DFT results

Task: estimate the AMSET without the carriers' screening of phonons (r2SCAN's bands fitted to HSE06's, with spin-orbit coupling) result for SrAgP (P63/mmc).
Answer: AMSET-calculated electron mobility μ_e at 600 K 16 cm²/(V s), AMSET-predicted Seebeck coefficient α at 600 K for 10¹⁹ cm⁻³ electron doping -491 μV/K, n-type electrical conductivity from AMSET at a carrier density of 10¹⁹ cm⁻³ and T = 600 K 23 S/cm, AMSET electron mobility along the second-best axis at 600 K 21 cm²/(V s), AMSET carrier mobility at an n-type doping level of 10¹⁹ cm⁻³ and T = 600 K 14 cm²/(V s) and inverse electron lifetime due to polar phonons in the impurity-free crystal at 600 K 152.4 per ps

Task: estimate the r2SCAN+rVV10 result for anti-Ruddlesden–Popper Ca4Bi2O.
Answer: E_form -1.76 eV per atom